{"compound": "pseudomorphic Au/Mg(0001)", "method": "rev-vdW-DF2", "remark": "the same calculation in r2SCAN+rVV10 missed its lab check on wetting", "layer 1 addition energy per atom, relative to the equilibrium bulk metal (negative: wets) [eV]": -0.25, "layer 2 addition energy per atom, relative to the equilibrium bulk metal [eV]": 0.22, "layer 3 addition energy per atom, relative to the equilibrium bulk metal [eV]": 0.12, "excess surface energy of the monolayer-covered substrate over the bare substrate, bulk-metal reference [J/m2]": -0.46, "average energy per atom to desorb the whole first monolayer as free atoms [eV]": 3.62, "first-monolayer subsurface energy relative to the surface overlayer, per atom (negative if burial is favoured) [eV]": -0.52}
{"compound": "pseudomorphic Cu/Au(100)", "method": "r2SCAN+rVV10", "remark": "this method missed its lab check on wetting", "layer 1 addition energy per atom, relative to the equilibrium bulk metal (negative: wets) [eV]": 0.33, "layer 2 addition energy per atom, relative to the equilibrium bulk metal [eV]": 0.07, "layer 3 addition energy per atom, relative to the equilibrium bulk metal [eV]": 0.05, "excess surface energy of the monolayer-covered substrate over the bare substrate, bulk-metal reference [J/m2]": 0.62, "average energy per atom to desorb the whole first monolayer as free atoms [eV]": 3.81, "first-monolayer subsurface energy relative to the surface overlayer, per atom (negative if burial is favoured) [eV]": -0.53}
{"compound": "pseudomorphic Mg film on the bare TiC(100) surface", "method": "rev-vdW-DF2", "remark": "the same calculation in r2SCAN+rVV10 missed its lab check on wetting", "layer 1 addition energy per atom, relative to the equilibrium bulk metal (negative: wets) [eV]": -0.50, "layer 2 addition energy per atom, relative to the equilibrium bulk metal [eV]": 0.06, "layer 3 addition energy per atom, relative to the equilibrium bulk metal [eV]": 0.04, "excess surface energy of the monolayer-covered substrate over the bare substrate, bulk-metal reference [J/m2]": -0.85, "average energy per atom to desorb the whole first monolayer as free atoms [eV]": 1.87}
{"compound": "coherently strained Mo film on a WSe₂ monolayer", "method": "rev-vdW-DF2", "remark": "the same calculation in r2SCAN+rVV10 missed its lab check on wetting", "layer 1 addition energy per atom, relative to the equilibrium bulk metal (negative: wets) [eV]": 3.63, "layer 2 addition energy per atom, relative to the equilibrium bulk metal [eV]": -0.83, "layer 3 addition energy per atom, relative to the equilibrium bulk metal [eV]": 1.25, "excess surface energy of the monolayer-covered substrate over the bare substrate, bulk-metal reference [J/m2]": 6.16, "average energy per atom to desorb the whole first monolayer as free atoms [eV]": 3.13}
{"compound": "pseudomorphic Os on bare ZrN(100)", "method": "GGA-PBEsol", "remark": "the same calculation in r2SCAN+rVV10 missed its lab check on wetting", "layer 1 addition energy per atom, relative to the equilibrium bulk metal (negative: wets) [eV]": 2.71, "layer 2 addition energy per atom, relative to the equilibrium bulk metal [eV]": 0.11, "layer 3 addition energy per atom, relative to the equilibrium bulk metal [eV]": 0.69, "excess surface energy of the monolayer-covered substrate over the bare substrate, bulk-metal reference [J/m2]": 4.14, "average energy per atom to desorb the whole first monolayer as free atoms [eV]": 6.75}
{"compound": "pseudomorphic V on Rh(110)", "method": "RPBE", "remark": "the same calculation in r2SCAN+rVV10 missed its lab check on wetting", "layer 1 addition energy per atom, relative to the equilibrium bulk metal (negative: wets) [eV]": -0.63, "layer 2 addition energy per atom, relative to the equilibrium bulk metal [eV]": 0.43, "layer 3 addition energy per atom, relative to the equilibrium bulk metal [eV]": -0.20, "excess surface energy of the monolayer-covered substrate over the bare substrate, bulk-metal reference [J/m2]": -0.96, "average energy per atom to desorb the whole first monolayer as free atoms [eV]": 5.46, "first-monolayer subsurface energy relative to the surface overlayer, per atom (negative if burial is favoured) [eV]": -0.47}
{"compound": "pseudomorphic Au on Pd(110)", "method": "RPBE", "remark": "the same calculation in r2SCAN+rVV10 missed its lab check on wetting; the program warned about an electronic state; the slab's magnetism may be an artefact", "layer 1 addition energy per atom, relative to the equilibrium bulk metal (negative: wets) [eV]": -0.46, "layer 2 addition energy per atom, relative to the equilibrium bulk metal [eV]": -0.06, "layer 3 addition energy per atom, relative to the equilibrium bulk metal [eV]": -0.03, "excess surface energy of the monolayer-covered substrate over the bare substrate, bulk-metal reference [J/m2]": -0.66, "average energy per atom to desorb the whole first monolayer as free atoms [eV]": 2.92, "first-monolayer subsurface energy relative to the surface overlayer, per atom (negative if burial is favoured) [eV]": 0.24}
{"compound": "pseudomorphic Re on Rh(100)", "method": "r2SCAN+rVV10", "remark": "this method missed its lab check on wetting", "layer 1 addition energy per atom, relative to the equilibrium bulk metal (negative: wets) [eV]": 0.60, "layer 2 addition energy per atom, relative to the equilibrium bulk metal [eV]": 0.05, "layer 3 addition energy per atom, relative to the equilibrium bulk metal [eV]": -0.02, "excess surface energy of the monolayer-covered substrate over the bare substrate, bulk-metal reference [J/m2]": 1.33, "average energy per atom to desorb the whole first monolayer as free atoms [eV]": 7.36, "first-monolayer subsurface energy relative to the surface overlayer, per atom (negative if burial is favoured) [eV]": -1.13}
{"compound": "pseudomorphic Ag/Ir(110)", "method": "GGA-PBEsol", "remark": "the same calculation in r2SCAN+rVV10 missed its lab check on wetting", "layer 1 addition energy per atom, relative to the equilibrium bulk metal (negative: wets) [eV]": -0.62, "layer 2 addition energy per atom, relative to the equilibrium bulk metal [eV]": -0.03, "layer 3 addition energy per atom, relative to the equilibrium bulk metal [eV]": 0.01, "excess surface energy of the monolayer-covered substrate over the bare substrate, bulk-metal reference [J/m2]": -0.96, "average energy per atom to desorb the whole first monolayer as free atoms [eV]": 3.71, "first-monolayer subsurface energy relative to the surface overlayer, per atom (negative if burial is favoured) [eV]": 1.94}
{"compound": "pseudomorphic Cu/Ni(110)", "method": "r2SCAN+rVV10", "remark": "this method missed its lab check on wetting; the program warned about an electronic state", "layer 1 addition energy per atom, relative to the equilibrium bulk metal (negative: wets) [eV]": -0.22, "layer 2 addition energy per atom, relative to the equilibrium bulk metal [eV]": -0.04, "excess surface energy of the monolayer-covered substrate over the bare substrate, bulk-metal reference [J/m2]": -0.42, "average energy per atom to desorb the whole first monolayer as free atoms [eV]": 4.36, "first-monolayer subsurface energy relative to the surface overlayer, per atom (negative if burial is favoured) [eV]": 0.37}
{"compound": "pseudomorphic Fe/Pd(100)", "method": "GGA-PBEsol", "remark": "the same calculation in r2SCAN+rVV10 missed its lab check on wetting", "layer 1 addition energy per atom, relative to the equilibrium bulk metal (negative: wets) [eV]": 0.39, "layer 2 addition energy per atom, relative to the equilibrium bulk metal [eV]": 0.09, "layer 3 addition energy per atom, relative to the equilibrium bulk metal [eV]": 0.00, "excess surface energy of the monolayer-covered substrate over the bare substrate, bulk-metal reference [J/m2]": 0.82, "average energy per atom to desorb the whole first monolayer as free atoms [eV]": 5.27, "first-monolayer subsurface energy relative to the surface overlayer, per atom (negative if burial is favoured) [eV]": -0.81}
{"compound": "pseudomorphic tungsten on the bare (0001) surface of θ-phase TaN terminated by tantalum", "method": "GGA-PBEsol", "remark": "the same calculation in r2SCAN+rVV10 missed its lab check on wetting", "layer 1 addition energy per atom, relative to the equilibrium bulk metal (negative: wets) [eV]": 0.41, "layer 2 addition energy per atom, relative to the equilibrium bulk metal [eV]": 0.21, "layer 3 addition energy per atom, relative to the equilibrium bulk metal [eV]": 0.38, "excess surface energy of the monolayer-covered substrate over the bare substrate, bulk-metal reference [J/m2]": 0.88, "average energy per atom to desorb the whole first monolayer as free atoms [eV]": 8.74}
{"compound": "pseudomorphic Ir/Cu(111)", "method": "r2SCAN+rVV10", "remark": "this method missed its lab check on wetting", "layer 1 addition energy per atom, relative to the equilibrium bulk metal (negative: wets) [eV]": 0.51, "excess surface energy of the monolayer-covered substrate over the bare substrate, bulk-metal reference [J/m2]": 1.48, "average energy per atom to desorb the whole first monolayer as free atoms [eV]": 7.07, "first-monolayer subsurface energy relative to the surface overlayer, per atom (negative if burial is favoured) [eV]": 0.09}
{"compound": "pseudomorphic W/Mo(110)", "method": "RPBE", "remark": "the same calculation in r2SCAN+rVV10 missed its lab check on wetting", "layer 1 addition energy per atom, relative to the equilibrium bulk metal (negative: wets) [eV]": 0.16, "layer 2 addition energy per atom, relative to the equilibrium bulk metal [eV]": 0.03, "layer 3 addition energy per atom, relative to the equilibrium bulk metal [eV]": 0.02, "excess surface energy of the monolayer-covered substrate over the bare substrate, bulk-metal reference [J/m2]": 0.36, "average energy per atom to desorb the whole first monolayer as free atoms [eV]": 7.49, "first-monolayer subsurface energy relative to the surface overlayer, per atom (negative if burial is favoured) [eV]": -0.15}
{"compound": "pseudomorphic V/Pt(111)", "method": "GGA-PBEsol", "remark": "the same calculation in r2SCAN+rVV10 missed its lab check on wetting", "layer 1 addition energy per atom, relative to the equilibrium bulk metal (negative: wets) [eV]": 0.01, "layer 2 addition energy per atom, relative to the equilibrium bulk metal [eV]": -0.19, "layer 3 addition energy per atom, relative to the equilibrium bulk metal [eV]": 0.08, "excess surface energy of the monolayer-covered substrate over the bare substrate, bulk-metal reference [J/m2]": 0.03, "first-monolayer subsurface energy relative to the surface overlayer, per atom (negative if burial is favoured) [eV]": -1.48}
{"compound": "pseudomorphic Ta/Pd(100)", "method": "rev-vdW-DF2", "remark": "the same calculation in r2SCAN+rVV10 missed its lab check on wetting", "layer 1 addition energy per atom, relative to the equilibrium bulk metal (negative: wets) [eV]": 0.21, "layer 2 addition energy per atom, relative to the equilibrium bulk metal [eV]": -0.36, "layer 3 addition energy per atom, relative to the equilibrium bulk metal [eV]": 0.31, "excess surface energy of the monolayer-covered substrate over the bare substrate, bulk-metal reference [J/m2]": 0.45, "average energy per atom to desorb the whole first monolayer as free atoms [eV]": 8.04, "first-monolayer subsurface energy relative to the surface overlayer, per atom (negative if burial is favoured) [eV]": -1.46}